Simulation summary

single Cl2 molecule on freestanding monolayer h-BN with a pore formed by removing one N atom and its three neighbors and replacing the 6 edge atoms with O, at the transition state for passing through; r2SCAN+rVV10; widening of the opening (mean in-plane move of the nearest atoms away from the guest): 0.07 Å; largest displacement of an atom of the sheet: 0.69 Å; deformation energy of the sheet: 0.48 eV; net spin moment: 0.00 μB
one N2 molecule on free-standing pristine hexagonal bilayer SiO2, in its well within the opening; r2SCAN+rVV10; widening of the opening (mean in-plane move of the nearest atoms away from the guest): 0.01 Å; largest displacement of an atom of the sheet: 0.03 Å; net spin moment: 0.00 μB